DFT results

Q: What does HSE give for the (110) surface of Ta3Ru (space group Fm-3m) (6.8 Å film) (remark: doubtful: it includes the strain energy of another functional's geometry)?
A: The surface energy σ is 2.89 J m-2.

Task: estimate the r²SCAN result for a (110)-oriented surface of tetragonal Ti2WRh (space group P4/mmm) (t_film = 8.7 Å).
Answer: surface energy σ 2.64 J m-2

Task: estimate the GGA-PBEsol result for the (11-20) surface of Co2PdNi4 (space group R3m) (3.8 Å film).
Answer: surface energy σ 2.47 J m-2

Q: What does GGA-PBEsol give for a (110)-oriented surface of tetragonal CdSn3Te4 (space group P4/mmm) (t_film = 9.3 Å)?
A: The surface energy σ is 0.27 J m-2.

Q: What does r²SCAN give for a (001)-oriented surface of tetragonal Ti2Rh3 (space group I4/mmm) (t_film = 14.9 Å)?
A: The surface energy σ is 1.72 J m-2.

Q: What does GGA-PBEsol give for a (100)-oriented surface of tetragonal TiTaCu (space group P4/nmm) (t_film = 9.5 Å)?
A: The surface energy σ is 2.44 J m-2.

Q: What does GGA-PBEsol give for the (100) surface of GeSiC (space group I-4m2) (10.0 Å film)?
A: The surface energy σ is 1.18 J m-2.

Q: What does r²SCAN give for a (100)-oriented surface of α-TeO2 (space group P4_12_12) (t_film = 7.3 Å)?
A: The surface energy σ is 0.43 J m-2.

Task: estimate the PET-OMAD-S (machine-learned potential) result for a (100)-oriented surface of orthorhombic Ta3WMo2 (space group Cmmm) (t_film = 9.2 Å).
Answer: surface energy σ 2.82 J m-2

Task: estimate the MACE-MPA-0 (machine-learned potential) result for a (010)-oriented surface of monoclinic Y2LuScO6 (space group P2_1/c) (t_film = 8.2 Å).
Answer: surface energy σ 1.30 J m-2

Q: What does r2SCAN+SOC give for a (11-20)-oriented surface of trigonal NaLi2LaP2 (space group P-3m1) (t_film = 10.7 Å) (remark: doubtful: it includes the strain energy of another functional's geometry)?
A: The surface energy σ is 0.96 J m-2.

Task: estimate the vdW-DF3-opt1 result for a (0001)-oriented surface of trigonal CdSb2 (space group P-3m1) (t_film = 21.9 Å) (remark: doubtful: it includes the strain energy of another functional's geometry).
Answer: surface energy σ 0.91 J m-2